DFT results

Q: What does DFT-PBEsol give for Pb2Si7C [Cm]?
A: The N(E) within ~0.4 eV of E_F is 0.178 states/eV per atom.